Formula	Space group	System	Method	Magnetic moment per atom [Bohr magnetons per atom]
SrCoPdO₆ (strontium cobalt palladium oxide)	P3̄1c, No. 163	-	r2SCAN	0.33
Zr₂Cr₂CN₃	Imm2, No. 44	-	r2SCAN-L	0.20
TiMn₂Se₆ (titanium manganese selenide)	P3̄m1, No. 164	P = 1 GPa	rMS-RPBEl	0.67
VOF₂	Imm2, No. 44	↑↑↓↓ spin order	LDA+U	0.00